Ti4InGeC2(11-20) [P-6m2], slab thickness = 6.2 Å by SevenNet-0 (machine-learned potential) -> surface energy 1.9 J/m²
HfZrVSe6 [R3] by MS-B86bl -> spin polarisation near the Fermi level 70.80 %, largest spin moment on one atom 1.518 μB
TaSi2 [P3112], Mo_Si center, 1 of 18 replaced by r²SCAN -> lattice constant a 4.778 Å, lattice constant c 6.650 Å, mean distance from the doped site to its 14 nearest neighbours 2.853 Å, change in volume per atom 1.371 %
TaWMoSe6 [Cm], neutral V_Se center (site 1 of 6), pure-element reservoirs, 27-atom supercell by r2SCAN+rVV10 -> defect formation energy 3.1 eV
Pb3Zn2S5 [C2/m] by HSE -> theoretical widest gap near the Fermi level 1.303 eV, theoretical gap between filled and empty levels 1.303 eV
La2Ag3InAl4 [P-4m2], Au substituting for Ag (5-fold site), 1 in 12 by HSE -> density of states within about 0.4 eV of the Fermi level 0.373 states/eV per atom
IrIn5(1 0 0) [I4/mcm], slab thickness = 3.5 Å by optB88-vdW -> theoretical band gap 0.0 eV
HfZrRuRh(1 1 0) [F-43m], slab thickness = 6.9 Å by optB88-vdW -> work function 4.5 eV
Zn8STe7 [R3m], neutral Te vacancy (site 4 of 7), 48-atom cell, from the pure elements by GGA-PBEsol (remark: doubtful: the cells may differ in a second way, such as a distortion that only some of them made, so their differences needn't come from the stated change) -> defect formation energy 3.1 eV
NbPt3 [Pmmn], (100) surface, 4.6 Å film by DFT-LDA -> work function 5.6 eV
Sn2Si9C [P3m1], neutral Si-on-Sn antisite (next to 3 C and 1 Si), 36-atom cell by r²SCAN -> density of states within about 0.4 eV of the Fermi level 0.125 states/eV per atom
Ga6N3P2As [Pm], neutral V_N center (site 3 of 3), pure-element reservoirs, 24-atom supercell by HSE (remark: doubtful: it includes the strain energy of another functional's geometry) -> defect formation energy 2.2 eV